Calculated properties

crystal  space group  system  method  remark  result
Mo  Im-3m  lattice vacancy (Va_Mo)  r²SCAN + dilute-defect thermodynamics with r²SCAN vibrations  this method missed its lab check on diffusion in compounds, but not in pure metals  log10 of the equilibrium defect concentration per lattice site at 400 °C -23.0
chlorine adatom on a clean silver (111) surface  -  adsorbate surface density 0.87 × 10¹⁸ m⁻²  r²SCAN+rVV10  this method missed its lab check  adsorption energy (negative if bound) -3.35 eV; adsorption energy referenced to half a gas-phase Cl2 molecule -2.04 eV
decomposition of adsorbed Al(CH3CH(CH2)CH3)3Cl to adsorbed Al(CH3CH(CH2)CH3)3 and adsorbed Cl on NiAl(110) terminated by both Al and Ni  -  -  r²SCAN+rVV10//rev-vdW-DF2  this method puts whole depositions too far uphill  ΔEr (each adsorbed species calculated separately) -0.21 eV
bimolecular gas-phase abstraction step O + SiH2Cl2 → SiHCl2 + OH  -  -  ωB97M-V//ωB97X-D3(BJ)  this method missed its lab check on activation energies  enthalpy of activation at 298 K (triplet pathway, from separated reactants) 3.3 kJ mol⁻¹
α-quartz SiO2  -  C atom occupying a Si lattice site (C_Si), spin state with total moment 1 μB for defect charge -1 and 0 μB for defect charge -2  r²SCAN  it has rearranged away from the named sites; one charge is never the lowest (negative U); the same atoms are lower as another defect; a lower electronic state was found; such values missed their lab check  Franck–Condon energy EFC in final charge state -1, from the ground-state geometry of initial charge state -2 2.05 eV; Huang–Rhys factor in charge state -1, starting from the geometry of charge state -2 62; accepting-mode phonon energy ħΩ for charge state -1, along the -1/-2 configuration coordinate 29 meV; Franck–Condon energy EFC in final charge state -2, from the ground-state geometry of initial charge state -1 1.73 eV; Huang–Rhys factor in charge state -2, starting from the geometry of charge state -1 44; accepting-mode phonon energy ħΩ for charge state -2, along the -1/-2 configuration coordinate 34 meV
the reaction Ru(Me-amd)2(CO)2(g) + 8 O3(g) → Ru(s) + 4 CO2(g) + 4 HCN(g) + 2 CO(g) + 7 H2(g) + 8 O2(g)  -  Me-amd: N,N'-dimethylacetamidinate  rev-vdW-DF2  this method missed its lab check, putting depositions too far uphill  reaction energy from total electronic energies -16.77 eV; ΔrG at 200 °C, pi = 1 bar for every gas -28.90 eV; ΔrG at 300 °C, pi = 1 bar for every gas -31.07 eV; ΔrG at 400 °C, pi = 1 bar for every gas -33.24 eV
CoSi2(111) without adsorbates, its outer trilayer consisting of one Co plane between two Si planes  -  C atom (bonded to 3 H and N; one of 4 alike) of intact adsorbed Zr(NEtMe)4, adsorbed at a surface density of 0.91 × 10¹⁴ per cm²  r²SCAN ΔSCF on r²SCAN+rVV10 geometries  its lab check passed, but had no case like this  C 1s binding energy (referenced to the Fermi level, calibrated to one measured line) 285.38 eV
coincidence interface of Al-terminated θ-CuAl2(001) with Ti(0001)  -  surface cell ratio 3:15, misorientation 15°, Ti strain ε1 = 0.1%, ε2 = -3.6%  r²SCAN  an idealized interface; the partner is strained, as a thick film wouldn't be; the partner has distorted; the interface was relaxed in a higher electronic state  minimum interfacial Al-Ti distance 2.63 Å; minimum interfacial Cu-Ti distance 2.80 Å